Simulation summary

| Compound | Symmetry | System | Functional | Result |
|---|---|---|---|---|
| MnNi₂Ga₃ | P4/mmm | on the lattice of MnNi2Al3 | MACE-MPA-0 (machine-learned potential) | single-crystal elastic constant C44 93.94 GPa; isotropic Poisson ratio (VRH) 0.379; v_L (polycrystal) 4.920 km s⁻¹; v_t (polycrystal) 2.173 km s⁻¹; Debye temperature from elastic constants 315.7 K |
| YPt₅As | P4/mmm | - | PET-OMat-S (machine-learned potential) | single-crystal elastic constant C44 50.99 GPa; isotropic Poisson ratio (VRH) 0.352; v_L (polycrystal) 3.969 km s⁻¹; v_t (polycrystal) 1.895 km s⁻¹; Debye temperature from elastic constants 245.0 K |
| TiMn₄In | F-43m | - | PBEsol | single-crystal elastic constant C44 40.90 GPa; maximum spin magnetic moment on a single atom 0.468 Bohr magnetons; isotropic Poisson ratio (VRH) 0.389; v_L (polycrystal) 5.701 km s⁻¹; v_t (polycrystal) 2.429 km s⁻¹; Debye temperature from elastic constants 350.4 K |
| InAl₆As₃Sb₄ | R3m | - | MACE-MPA-0 (machine-learned potential) | single-crystal elastic constant C44 21.44 GPa; isotropic Poisson ratio (VRH) 0.308; Vickers hardness (empirical model) 3.623 GPa; v_L (polycrystal) 4.523 km s⁻¹; v_t (polycrystal) 2.382 km s⁻¹; Debye temperature from elastic constants 262.0 K |